TiN(001)/a-SiO2/TiN(001) stack with 1.7 × 10¹⁴ cm⁻² of additional O, interface (2) by DFT (r2SCAN) (remark: one small model of the interface) => number of N-Si bonds per unit area across the electrode/oxide interface 0.9 per nm², mean N–Si bond distance between electrode and oxide 1.74 Å, number of Ti-O bonds per unit area across the electrode/oxide interface 6.9 per nm², mean Ti–O bond distance between electrode and oxide 2.01 Å